Computed values

r2SCAN gives Nb3U2Ge4 (Pnma) an energy of formation of -0.6 eV per atom. r2SCAN predicts that Ga5ZnRh6 (Cmmm) has an energy of formation of -0.7 eV per atom. r2SCAN predicts that Rh3MgB (Pm-3m) has an energy of formation of -0.4 eV per atom. r2SCAN gives La2NiRu (P21/m) an energy of formation of -0.2 eV per atom. r2SCAN+rVV10 gives RhLa4Se3 (Cmmm) an energy of formation of -1.9 eV per atom. r2SCAN+rVV10 gives CuBaBr3 (P21/c) an energy of formation of -1.7 eV per atom. r2SCAN gives Ir2V3Nb3 (Pmm2) an energy of formation of -0.4 eV per atom. r2SCAN predicts that Zr2Rh2Ge (C2/c) has an energy of formation of -0.9 eV per atom. r2SCAN gives Sc8SiTe3 (Pm) an energy of formation of -0.9 eV per atom. r2SCAN gives VCeOSe2 (C2/m) an energy of formation of -2.2 eV per atom. r2SCAN gives SnP2O6 (stannous metaphosphate) (C2/c) an energy of formation of -2.1 eV per atom. r2SCAN+U gives MnCu2AsO6 (P1) an energy of formation of -1.3 eV per atom. r2SCAN predicts that RhAsSe (Pca21) has an energy of formation of -0.7 eV per atom. r2SCAN gives Al4AuPdY2 (Amm2) an energy of formation of -0.8 eV per atom. r2SCAN predicts that PdSb2 (palladium diantimonide) (Pnnm) has an energy of formation of -0.3 eV per atom. r2SCAN+U gives KTl2WF6 (P21/c) an energy of formation of -2.4 eV per atom. r2SCAN gives Zn2Mg7Sr3 (R-3m) an energy of formation of -0.1 eV per atom. r2SCAN predicts that Ti10CSb6 (P-31m) has an energy of formation of -0.7 eV per atom. r2SCAN+rVV10 predicts that C11H6As2Fe3O9 (Cmc21) has an energy of formation of -0.5 eV per atom. r2SCAN+rVV10 predicts that Ce2GeCl2 (P-3m1) has an energy of formation of -1.9 eV per atom. r2SCAN gives Cu9Y2Ca (R-3m) an energy of formation of -0.1 eV per atom. r2SCAN gives NpLi3Sb2Se6 (C2/m) an energy of formation of -1.1 eV per atom. r2SCAN+rVV10 predicts that Cr2Tl2GeSe6 (C2/m) has an energy of formation of -0.6 eV per atom. r2SCAN predicts that AgPt2Pd4 (R-3m) has an energy of formation of 0.0 eV per atom. r2SCAN gives Rh2TcTi3 (P4/mmm) an energy of formation of -0.8 eV per atom. r2SCAN gives SnMo3V4 (P4/mmm) an energy of formation of -0.1 eV per atom. r2SCAN predicts that LiNaSeO4 (I-4) has an energy of formation of -1.5 eV per atom. r2SCAN predicts that Al4ZnCu7 (P-1) has an energy of formation of -0.2 eV per atom. r2SCAN predicts that ZrNi3Si2 (C2/m) has an energy of formation of -0.8 eV per atom. r2SCAN+U predicts that NpNiPb2O8 (Cmmm) has an energy of formation of -1.7 eV per atom. r2SCAN+rVV10 predicts that C14H14Br2N4Pb (P2/c) has an energy of formation of -0.1 eV per atom. r2SCAN predicts that ZnBa2F6 (P21/c) has an energy of formation of -3.6 eV per atom.